Formula; System; Functional; e²qQ/h of ²⁷Al [MHz]; net spin within the atom's Voronoi cell [electrons]
corundum (aluminium oxide); Hf-Hf pair (HfAl–HfAl), charge -1, spin 1/2, about Ci symmetry, nucleus: Al with 6 O at 1.83 to 1.99 Å, 3.23 Å from the atom with the most spin, mean of 2 alike; DD-PBE0 on HSE06 geometries; -4.22; 0.007
w-aluminum nitride; S-S pair (SN–SN), charge -1, spin 1/2, about Cs symmetry, nucleus: Al with 4 N at 1.89 to 1.91 Å, 2.64 Å from the atom with the most spin, mean of 2 alike; r2SCAN on HSE06 geometries; 1.38; 0.109